First-principles data

* hydroxylated alpha-Al2O3 (0001) carrying 15.3 × 10¹⁴ bridging OH/cm², band of the symmetric Ru-C stretch of CH bonded to two C and Ru (one mode per cell) at the reacting site after the step O-H* + RuCp2 → O-Ru(C5H5)* + CpH, simulation cell of 1.4 nm²: DFT-PBEsol (remark: the product may have lower forms) ⟨d⟩ of the stretching bonds 2.100 Å
* amorphous SiO2 with 4.1 OH per nm², band of the Si-O stretch of O bonded to Mo and Si (mixed with the antisymmetric Mo-O stretch of O bonded to Mo and Si; one mode per cell) at the reacting site after the step O-H* + O-MoOCl3* → (O)2MoOCl2* + HCl (earlier: MoOCl4 binds at O-H and loses Cl as HCl), 1.5 nm² cell: rev-vdW-DF2 (remark: one small patch, and a learned potential made the glass; the product may have lower forms) ⟨d⟩ of the stretching bonds 1.648 Å
* OH-terminated amorphous InGaZnO4 (6.9 OH nm⁻²), band of the O-H stretch of OH bonded to Ga (one mode per cell) at the reacting site before the step O-SiH3* + H2O → O-SiH2(OH)* + H2 (earlier: SiH3(NiPr2) binds at O-H and loses NiPr2 as HNiPr2), simulation cell of 1.2 nm²: r2SCAN+rVV10 (remark: one small patch, and a learned potential made the glass) ⟨d⟩ of the stretching bonds 0.962 Å, longitudinal interatomic force constant (Cartesian IFC) of the bond 50.0 eV/Å²
* OH-terminated amorphous HfO2 (6.7 OH nm⁻²), band of the O-H stretch of hydrogen-bonded OH bonded to two Hf (one mode per cell) at the reacting site before the step O-HfCl3* + H2O → O-HfCl2(OH)* + HCl (earlier: HfCl4 binds at O-H and loses Cl as HCl), simulation cell of 1.2 nm²: rev-vdW-DF2 (remark: one small patch, and a learned potential made the glass) ⟨d⟩ of the stretching bonds 1.039 Å
* Ru(0001) with 0.25 ML of O in hcp hollows, (2×2), band of the antisymmetric C-H stretch of CH3 bonded to O (2 modes per cell) at the reacting site after the step MeOH → OMe* + H* (MeOH dissociates at a bond to H), simulation cell of 1.0 nm²: rev-vdW-DF2 (remark: the product may have lower forms) ⟨d⟩ of the stretching bonds 1.102 Å